Formula	Space group	Method	αL (directional mean, 300 K, PBEsol) [ppm/°C]	Average Grüneisen parameter at room temperature (PBEsol)	(∂P/∂T)_V at room temperature from PBEsol [MPa/K]
K2P3	Fmmm	PBEsol, quasi-harmonic to first order	37.4	1.46	1.96